Simulation summary

* bare Pd(111) slab, surface Pd atom (bonded to 9 Pd, and to F of the adsorbate; level with the adsorbate-free surface's top heavy atom; one of 3 alike) beside the adsorbed product of the step WF6 → WF5* + F*, coverage 0.95 per nm²: r2SCAN+rVV10 (remark: the product may have lower forms) smallest bond length d(Pd–Pd) 2.68 Å, longest Pd–Pd bond length 2.86 Å, bond length between surface Pd and adsorbate F 2.22 Å